First-principles data

formula  symmetry  functional  remark  result  measured
tetragonal Hg-Sn-Bi compound HgSnBi  I4mm  DFT (PBEsol)  doubtful  mean Fermi velocity 10.53 10⁵ m/s  -
L10-ordered FeAu  -  WC  doubtful  mean Fermi velocity 3.730 10⁵ m/s  -
hcp lanthanum metal  P63/mmc  DFT (PBEsol)  -  mean Fermi velocity 3.553 10⁵ m/s; shear modulus (Hill average) 12.91 GPa; Young's modulus (Hill average) 33.34 GPa; elastic constant C11 47.34 GPa; elastic constant C12 10.03 GPa; elastic constant C13 18.98 GPa  La (dhcp, P63/mmc): shear modulus = 14.9 GPa, Young's modulus = 38 GPa
tetragonal Mg-Ag-Sn compound MgAg2Sn  P4/mmm  WC  doubtful  mean Fermi velocity 10.21 10⁵ m/s  -